DFT results

Lu₂HfSiO₇ [Cm, No. 8] by SevenNet-0 (machine-learned potential) → min. optical phonon freq. at Γ (imag. as negative) 77.46 cm-1
LiNbS₃ [R3c, No. 161] by PBE → min. optical phonon freq. at Γ (imag. as negative) 75.31 cm-1